Task: estimate the scalar-relativistic r2SCAN result for an isolated pair of neutral K and Ga atoms (lowest electronic state found).
Answer: energy of the next electron configuration found above the lowest (0.2 Å apart) 0.26 eV, energy of the next electron configuration found above the lowest (0.25 Å apart) 0.96 eV, energy of the next electron configuration found above the lowest (0.3 Å apart) 0.27 eV, energy of the next electron configuration found above the lowest (0.45 Å apart) 0.06 eV, energy of the next electron configuration found above the lowest (0.5 Å apart) 0.08 eV and energy of the next electron configuration found above the lowest (2.2 Å apart) 0.72 eV

Q: What does scalar-relativistic r2SCAN give for an isolated pair of neutral Ar and As atoms (lowest electronic state found)?
A: The energy of the next electron configuration found above the lowest (0.2 Å apart) is 0.11 eV, the energy of the next electron configuration found above the lowest (0.25 Å apart) is 0.97 eV, the energy of the next electron configuration found above the lowest (0.3 Å apart) is 0.12 eV, the energy of the next electron configuration found above the lowest (0.35 Å apart) is 0.74 eV, the energy of the next electron configuration found above the lowest (0.4 Å apart) is 0.37 eV and the energy of the next electron configuration found above the lowest (0.5 Å apart) is 0.90 eV.

Q: What does scalar-relativistic r2SCAN give for a pair of neutral Rb and Cd atoms in vacuum (best candidate found for the electronic ground state)?
A: The energy of the next electron configuration found above the lowest (0.35 Å apart) is 0.22 eV, the energy of the next electron configuration found above the lowest (0.4 Å apart) is 0.07 eV, the energy of the next electron configuration found above the lowest (0.5 Å apart) is 0.40 eV, the energy of the next electron configuration found above the lowest (0.6 Å apart) is 0.12 eV, the energy of the next electron configuration found above the lowest (0.7 Å apart) is 0.44 eV and the energy of the next electron configuration found above the lowest (0.8 Å apart) is 0.41 eV.

Task: estimate the scalar-relativistic r2SCAN result for an isolated pair of neutral Sc and Mn atoms (lowest electronic state found).
Answer: energy of the next electron configuration found above the lowest (1.2 Å apart) 0.67 eV, energy of the next electron configuration found above the lowest (1.3 Å apart) 0.02 eV, energy of the next electron configuration found above the lowest (1.4 Å apart) 0.17 eV, energy of the next electron configuration found above the lowest (1.6 Å apart) 0.25 eV, energy of the next electron configuration found above the lowest (1.8 Å apart) 0.48 eV and energy of the next electron configuration found above the lowest (2 Å apart) 0.33 eV

Q: What does scalar-relativistic r2SCAN give for a pair of neutral Na and Te atoms in vacuum (best candidate found for the electronic ground state)?
A: The energy of the next electron configuration found above the lowest (2.2 Å apart) is 0.19 eV and the energy of the next electron configuration found above the lowest (2.4 Å apart) is 0.43 eV.

Task: estimate the scalar-relativistic r2SCAN result for a pair of neutral Co and Pd atoms in vacuum (best candidate found for the electronic ground state).
Answer: energy of the next electron configuration found above the lowest (0.3 Å apart) 0.19 eV, energy of the next electron configuration found above the lowest (0.5 Å apart) 0.43 eV, energy of the next electron configuration found above the lowest (0.6 Å apart) 0.44 eV, energy of the next electron configuration found above the lowest (0.7 Å apart) 0.42 eV, energy of the next electron configuration found above the lowest (0.8 Å apart) 0.45 eV and energy of the next electron configuration found above the lowest (0.9 Å apart) 0.56 eV

Task: estimate the scalar-relativistic r2SCAN result for an isolated pair of neutral Kr and Ru atoms (lowest electronic state found).
Answer: energy of the next electron configuration found above the lowest (1.5 Å apart) 0.31 eV, energy of the next electron configuration found above the lowest (1.6 Å apart) 0.04 eV, energy of the next electron configuration found above the lowest (1.8 Å apart) 0.08 eV, energy of the next electron configuration found above the lowest (2 Å apart) 0.09 eV, energy of the next electron configuration found above the lowest (2.2 Å apart) 0.06 eV and energy of the next electron configuration found above the lowest (2.4 Å apart) 0.12 eV

Task: estimate the scalar-relativistic r2SCAN result for a pair of neutral N and Os atoms in vacuum (best candidate found for the electronic ground state).
Answer: energy of the next electron configuration found above the lowest (1.1 Å apart) 0.60 eV, energy of the next electron configuration found above the lowest (1.2 Å apart) 0.13 eV, energy of the next electron configuration found above the lowest (1.3 Å apart) 0.19 eV, energy of the next electron configuration found above the lowest (1.4 Å apart) 0.41 eV and energy of the next electron configuration found above the lowest (1.5 Å apart) 0.56 eV

Q: What does scalar-relativistic r2SCAN give for a pair of neutral Ni and Ba atoms in vacuum (best candidate found for the electronic ground state)?
A: The energy of the next electron configuration found above the lowest (1.6 Å apart) is 0.71 eV and the energy of the next electron configuration found above the lowest (1.8 Å apart) is 0.95 eV.

Q: What does scalar-relativistic r2SCAN give for a pair of neutral Zn and Pd atoms in vacuum (best candidate found for the electronic ground state)?
A: The energy of the next electron configuration found above the lowest (1 Å apart) is 0.20 eV, the energy of the next electron configuration found above the lowest (1.1 Å apart) is 0.52 eV, the energy of the next electron configuration found above the lowest (1.2 Å apart) is 0.57 eV and the energy of the next electron configuration found above the lowest (1.3 Å apart) is 0.93 eV.

Task: estimate the scalar-relativistic r2SCAN result for a pair of neutral Ni and Os atoms in vacuum (best candidate found for the electronic ground state).
Answer: energy of the next electron configuration found above the lowest (2 Å apart) 0.12 eV

Task: estimate the scalar-relativistic r2SCAN result for a pair of neutral Sr and Au atoms in vacuum (best candidate found for the electronic ground state).
Answer: energy of the next electron configuration found above the lowest (0.35 Å apart) 0.16 eV, energy of the next electron configuration found above the lowest (0.4 Å apart) 0.74 eV, energy of the next electron configuration found above the lowest (0.45 Å apart) 0.42 eV, energy of the next electron configuration found above the lowest (0.5 Å apart) 0.24 eV, energy of the next electron configuration found above the lowest (0.6 Å apart) 0.79 eV and energy of the next electron configuration found above the lowest (0.7 Å apart) 0.75 eV

Task: estimate the scalar-relativistic r2SCAN result for an isolated pair of neutral Fe and Tl atoms (lowest electronic state found).
Answer: energy of the next electron configuration found above the lowest (0.35 Å apart) 0.10 eV, energy of the next electron configuration found above the lowest (0.4 Å apart) 0.65 eV, energy of the next electron configuration found above the lowest (0.9 Å apart) 0.28 eV, energy of the next electron configuration found above the lowest (1 Å apart) 0.27 eV, energy of the next electron configuration found above the lowest (1.1 Å apart) 0.97 eV and energy of the next electron configuration found above the lowest (1.2 Å apart) 0.52 eV

Task: estimate the scalar-relativistic r2SCAN result for a pair of neutral Ar and La atoms in vacuum (best candidate found for the electronic ground state).
Answer: energy of the next electron configuration found above the lowest (1.5 Å apart) 0.06 eV, energy of the next electron configuration found above the lowest (1.6 Å apart) 0.27 eV, energy of the next electron configuration found above the lowest (1.8 Å apart) 0.33 eV, energy of the next electron configuration found above the lowest (2 Å apart) 0.14 eV, energy of the next electron configuration found above the lowest (2.2 Å apart) 0.07 eV and energy of the next electron configuration found above the lowest (2.4 Å apart) 0.06 eV

Q: What does scalar-relativistic r2SCAN give for a pair of neutral Fe and Ga atoms in vacuum (best candidate found for the electronic ground state)?
A: The energy of the next electron configuration found above the lowest (2.2 Å apart) is 0.33 eV.

Task: estimate the scalar-relativistic r2SCAN result for a pair of neutral P and Hg atoms in vacuum (best candidate found for the electronic ground state).
Answer: energy of the next electron configuration found above the lowest (2.2 Å apart) 0.16 eV, energy of the next electron configuration found above the lowest (2.4 Å apart) 0.55 eV and energy of the next electron configuration found above the lowest (2.6 Å apart) 0.88 eV

Task: estimate the scalar-relativistic r2SCAN result for a pair of neutral Cr and Tc atoms in vacuum (best candidate found for the electronic ground state).
Answer: energy of the next electron configuration found above the lowest (0.3 Å apart) 0.81 eV, energy of the next electron configuration found above the lowest (0.35 Å apart) 0.54 eV, energy of the next electron configuration found above the lowest (0.5 Å apart) 0.20 eV, energy of the next electron configuration found above the lowest (0.6 Å apart) 0.04 eV, energy of the next electron configuration found above the lowest (0.7 Å apart) 0.53 eV and energy of the next electron configuration found above the lowest (0.8 Å apart) 0.47 eV

Q: What does scalar-relativistic r2SCAN give for a pair of neutral Ne and Mg atoms in vacuum (best candidate found for the electronic ground state)?
A: The energy of the next electron configuration found above the lowest (0.1 Å apart) is 0.41 eV and the energy of the next electron configuration found above the lowest (0.7 Å apart) is 0.07 eV.

Task: estimate the scalar-relativistic r2SCAN result for a pair of neutral Li and Mo atoms in vacuum (best candidate found for the electronic ground state).
Answer: energy of the next electron configuration found above the lowest (0.5 Å apart) 0.13 eV, energy of the next electron configuration found above the lowest (0.6 Å apart) 0.51 eV, energy of the next electron configuration found above the lowest (0.7 Å apart) 0.76 eV, energy of the next electron configuration found above the lowest (0.8 Å apart) 0.67 eV, energy of the next electron configuration found above the lowest (0.9 Å apart) 0.44 eV and energy of the next electron configuration found above the lowest (1 Å apart) 0.20 eV

Task: estimate the scalar-relativistic r2SCAN result for a pair of neutral Ni and Lu atoms in vacuum (best candidate found for the electronic ground state).
Answer: energy of the next electron configuration found above the lowest (0.4 Å apart) 0.30 eV, energy of the next electron configuration found above the lowest (0.5 Å apart) 0.16 eV, energy of the next electron configuration found above the lowest (0.6 Å apart) 0.07 eV, energy of the next electron configuration found above the lowest (0.8 Å apart) 0.29 eV, energy of the next electron configuration found above the lowest (0.9 Å apart) 0.11 eV and energy of the next electron configuration found above the lowest (1 Å apart) 0.40 eV

Q: What does scalar-relativistic r2SCAN give for an isolated pair of neutral Li and Mg atoms (lowest electronic state found)?
A: The energy of the next electron configuration found above the lowest (0.7 Å apart) is 0.82 eV, the energy of the next electron configuration found above the lowest (0.8 Å apart) is 0.98 eV, the energy of the next electron configuration found above the lowest (0.9 Å apart) is 0.82 eV, the energy of the next electron configuration found above the lowest (1 Å apart) is 0.74 eV, the energy of the next electron configuration found above the lowest (1.1 Å apart) is 0.73 eV and the energy of the next electron configuration found above the lowest (1.2 Å apart) is 0.78 eV.

Q: What does scalar-relativistic r2SCAN give for a pair of neutral Ar and Tl atoms in vacuum (best candidate found for the electronic ground state)?
A: The energy of the next electron configuration found above the lowest (2.8 Å apart) is 0.79 eV, the energy of the next electron configuration found above the lowest (3 Å apart) is 0.56 eV and the energy of the next electron configuration found above the lowest (3.25 Å apart) is 0.35 eV.

Task: estimate the scalar-relativistic r2SCAN result for an isolated pair of neutral Cl and Ca atoms (lowest electronic state found).
Answer: energy of the next electron configuration found above the lowest (1.2 Å apart) 0.36 eV and energy of the next electron configuration found above the lowest (1.3 Å apart) 0.89 eV

Task: estimate the scalar-relativistic r2SCAN result for a pair of neutral Mg and K atoms in vacuum (best candidate found for the electronic ground state).
Answer: energy of the next electron configuration found above the lowest (2 Å apart) 0.33 eV, energy of the next electron configuration found above the lowest (2.2 Å apart) 0.21 eV, energy of the next electron configuration found above the lowest (2.4 Å apart) 0.07 eV, energy of the next electron configuration found above the lowest (2.6 Å apart) 0.08 eV, energy of the next electron configuration found above the lowest (2.8 Å apart) 0.24 eV and energy of the next electron configuration found above the lowest (3 Å apart) 0.38 eV